glassy InGaZnO4, Ga atom (bonded to 5 O; 3.75 Å from the defect) at an O vacancy (charge +2; the missing O was bonded to 1 In, 1 Ga and 1 Zn; nearest metals In at 1.7 Å, Zn at 2.1 Å, Zn at 3.0 Å, Ga at 3.1 Å and Ga at 3.4 Å) by r²SCAN (remark: not checked against measurements; a learned potential made the glass; includes a lasting rearrangement of the glass; without the cell's charged background, about 0.2 eV higher per unit of positive charge; with the core hole its sign may differ) -> initial-state Ga 1s binding-energy shift (relative to its element's mean in the defect-free film) 0.31 eV, initial-state Ga 1s binding-energy shift (relative to the same atom without the defect) -0.17 eV
Ga-Zn-O in the amorphous phase (Ga:Zn at. ratio 5:1), Ga atom (bonded to 3 O and 1 H; to 4 O without the defect; 1.67 Å from the defect) at an O vacancy holding one H (charge +1; as H on metal; the missing O was bonded to 3 Ga; nearest metals Ga at 1.7 Å, Ga at 1.8 Å, Ga at 2.2 Å, Ga at 3.5 Å and Ga at 3.5 Å) by r²SCAN (remark: not checked against measurements; a learned potential made the glass; without the cell's charged background, about 0.2 eV higher per unit of positive charge; with the core hole its sign may differ) -> initial-state Ga 1s binding-energy shift (relative to its element's mean in the defect-free film) 0.52 eV, initial-state Ga 1s binding-energy shift (relative to the same atom without the defect) 0.34 eV
In-Ga-O in the amorphous phase (In:Ga at. ratio 3:1), Ga atom (bonded to 4 O; 3.48 Å from the defect) at an O vacancy holding one H (charge -1; as H on metal; the missing O was bonded to 1 In and 2 Ga; nearest metals Ga at 1.8 Å, In at 2.0 Å, Ga at 2.7 Å, Ga at 3.0 Å and Ga at 3.5 Å) by r²SCAN (remark: not checked against measurements; a learned potential made the glass; it may ionize in a larger cell; metals trap two of the electrons, and in HSE06 such forms are almost never as stable as charge +1; without the cell's charged background, about 0.2 eV higher per unit of positive charge; with the core hole its sign may differ) -> initial-state Ga 1s binding-energy shift (relative to its element's mean in the defect-free film) 0.12 eV, initial-state Ga 1s binding-energy shift (relative to the same atom without the defect) 0.04 eV
Ga-Zn-O in the amorphous phase (Ga:Zn at. ratio 2:1), Ga atom (bonded to 4 O; 3.49 Å from the defect) at an O vacancy holding one H (charge -1; as H on metal; the missing O was bonded to 2 Ga and 1 Zn; nearest metals Ga at 1.3 Å, Ga at 2.0 Å, Zn at 2.1 Å, Ga at 3.1 Å and Ga at 3.3 Å) by r²SCAN (remark: not checked against measurements; a learned potential made the glass; metals trap two of the electrons, and in HSE06 such forms are almost never as stable as charge +1; without the cell's charged background, about 0.2 eV higher per unit of positive charge; with the core hole its sign may differ) -> initial-state Ga 1s binding-energy shift (relative to its element's mean in the defect-free film) 0.23 eV, initial-state Ga 1s binding-energy shift (relative to the same atom without the defect) 0.16 eV
glassy Ga2O3, Ga atom (with a share of the trapped electrons; neighbours O at 1.84, 1.90 and 1.96 Å; nearest metal Ga at 2.46 Å; 4.71 Å from the defect) at an O vacancy holding one H (charge -1; as H on metal; the missing O was bonded to 3 Ga; nearest metals Ga at 1.7 Å, Ga at 1.8 Å, Ga at 2.5 Å, Ga at 3.0 Å and Ga at 3.7 Å) by r²SCAN (remark: not checked against measurements; a learned potential made the glass; metals trap two of the electrons, and in HSE06 such forms are almost never as stable as charge +1; without the cell's charged background, about 0.2 eV higher per unit of positive charge; with the core hole its sign may differ) -> initial-state Ga 1s binding-energy shift (relative to its element's mean in the defect-free film) -0.09 eV, initial-state Ga 1s binding-energy shift (relative to the same atom without the defect) -0.35 eV
In-Ga-O in the amorphous phase (In:Ga at. ratio 1:1), Ga atom (with a share of the trapped electrons; neighbours O at 1.86, 1.88 and 2.01 Å; nearest metal In at 2.70 Å; 1.6 Å from the defect) at an O vacancy (charge 0; the missing O was bonded to 1 In and 2 Ga; nearest metals Ga at 1.6 Å, In at 1.6 Å, Ga at 2.7 Å, Ga at 3.0 Å and In at 3.2 Å) by r²SCAN (remark: not checked against measurements; a learned potential made the glass; with the core hole its sign may differ) -> initial-state Ga 1s binding-energy shift (relative to its element's mean in the defect-free film) -0.33 eV, initial-state Ga 1s binding-energy shift (relative to the same atom without the defect) -0.05 eV
amorphous In-Ga-Zn oxide (In:Ga:Zn = 1:2:1), Ga atom (bonded to 5 O; 3.09 Å from the defect) at an O vacancy holding one H (charge +1; as H on metal; the missing O was bonded to 1 In, 1 Ga and 1 Zn; nearest metals Ga at 1.8 Å, In at 2.1 Å, Zn at 2.5 Å, Ga at 2.8 Å and Zn at 3.4 Å) by r²SCAN (remark: not checked against measurements; a learned potential made the glass; without the cell's charged background, about 0.2 eV higher per unit of positive charge; with the core hole its sign may differ) -> initial-state Ga 1s binding-energy shift (relative to its element's mean in the defect-free film) 0.09 eV, initial-state Ga 1s binding-energy shift (relative to the same atom without the defect) 0.13 eV
a-In–Ga–Zn–O with cation ratio In:Ga:Zn = 2:3:1, Ga atom (bonded to 4 O; 2.35 Å from the defect) at interstitial H (charge +1; as a hydroxyl; nearest metals Ga at 2.4 Å, In at 2.6 Å, In at 2.9 Å, Zn at 3.0 Å and Ga at 3.1 Å) by r²SCAN (remark: not checked against measurements; a learned potential made the glass; includes a lasting rearrangement of the glass; without the cell's charged background, about 0.2 eV higher per unit of positive charge; with the core hole its sign may differ) -> initial-state Ga 1s binding-energy shift (relative to its element's mean in the defect-free film) 0.22 eV, initial-state Ga 1s binding-energy shift (relative to the same atom without the defect) 0.36 eV
amorphous In-Ga-Zn oxide (In:Ga:Zn = 1:1:2), Ga atom (bonded to 4 O; 3.72 Å from the defect) at an O vacancy holding one H (charge -1; as H on metal; the missing O was bonded to 1 In and 2 Zn; nearest metals Zn at 1.9 Å, Zn at 2.3 Å, Zn at 2.9 Å, In at 2.9 Å and Zn at 3.3 Å) by r²SCAN (remark: not checked against measurements; a learned potential made the glass; it may ionize in a larger cell; metals trap two of the electrons, and in HSE06 such forms are almost never as stable as charge +1; includes a lasting rearrangement of the glass; without the cell's charged background, about 0.2 eV higher per unit of positive charge; with the core hole its sign may differ) -> initial-state Ga 1s binding-energy shift (relative to its element's mean in the defect-free film) -0.35 eV, initial-state Ga 1s binding-energy shift (relative to the same atom without the defect) -0.05 eV
a-In–Ga–Zn–O with cation ratio In:Ga:Zn = 1:3:2, Ga atom (bonded to 4 O; 2.78 Å from the defect) at an O vacancy (charge +2; the missing O was bonded to 1 Ga and 2 Zn; nearest metals Zn at 2.4 Å, Zn at 2.6 Å, Ga at 2.8 Å, Ga at 3.4 Å and Ga at 3.4 Å) by r²SCAN (remark: not checked against measurements; a learned potential made the glass; without the cell's charged background, about 0.2 eV higher per unit of positive charge; with the core hole its sign may differ) -> initial-state Ga 1s binding-energy shift (relative to its element's mean in the defect-free film) 0.60 eV, initial-state Ga 1s binding-energy shift (relative to the same atom without the defect) 0.51 eV
a-In–Ga–Zn–O with cation ratio In:Ga:Zn = 2:1:1, Ga atom (bonded to 4 O; 3.50 Å from the defect) at an O vacancy holding one H (charge +1; as H on metal; the missing O was bonded to 2 In and 1 Ga; nearest metals In at 2.1 Å, In at 2.4 Å, Zn at 2.6 Å, Ga at 2.7 Å and Zn at 3.1 Å) by r²SCAN (remark: not checked against measurements; a learned potential made the glass; without the cell's charged background, about 0.2 eV higher per unit of positive charge; with the core hole its sign may differ) -> initial-state Ga 1s binding-energy shift (relative to its element's mean in the defect-free film) 0.27 eV, initial-state Ga 1s binding-energy shift (relative to the same atom without the defect) 0.04 eV
In-Ga-O in the amorphous phase (In:Ga at. ratio 1:2), Ga atom (bonded to 5 O and 1 H; to 5 O without the defect; 2.08 Å from the defect) at interstitial H (charge -1; as H on metal; nearest metals Ga at 1.5 Å, Ga at 2.1 Å, In at 2.8 Å, Ga at 2.8 Å and In at 2.9 Å) by r²SCAN (remark: not checked against measurements; a learned potential made the glass; usually not the lowest form at this charge; without the cell's charged background, about 0.2 eV higher per unit of positive charge; with the core hole its sign may differ) -> initial-state Ga 1s binding-energy shift (relative to its element's mean in the defect-free film) 0.01 eV, initial-state Ga 1s binding-energy shift (relative to the same atom without the defect) -0.04 eV